WC gives a 2D sheet of WSSe (biaxially strained in plane by +1.5%) (remark: without LO-TO splitting) a highest phonon wavenumber at q = 0 (without LO–TO splitting) of 407 cm^-1.

r2SCAN meta-GGA gives orthorhombic Ca<sub>2</sub>Si [Pnma] (uniaxially strained by -1% along [010]) (remark: without LO-TO splitting) a highest phonon wavenumber at q = 0 (without LO–TO splitting) of 271 cm^-1.

GFN1-xTB (tight binding) predicts that Ga<sub>7</sub>P<sub>6</sub>As [Cm] (remark: without LO-TO splitting) has a highest phonon wavenumber at q = 0 (without LO–TO splitting) of 336 cm^-1.

GFN1-xTB (tight binding) gives InAlP<sub>2</sub> [P-4m2] (uniaxially strained by +0.5% along [110]) (remark: without LO-TO splitting) a highest phonon wavenumber at q = 0 (without LO–TO splitting) of 367 cm^-1.